With r²SCAN+rVV10, we obtain for Cl3Tl (P63/m) a calculated energy gap of 2.00 eV.